Calculated properties

At the r2SCAN level, substitutional S on the As site (site 2 of 2) in monoclinic CaAs₂ (space group P2₁/m, #11) (1/16 substitution) shows a lattice parameter a of 4.396 Å, a b of 3.849 Å, a unit-cell parameter c of 8.396 Å, a ⟨dNN⟩ (dopant site, 2-fold coordination) of 2.607 Å and a ΔV/V (per-atom volumes) of -0.516 %.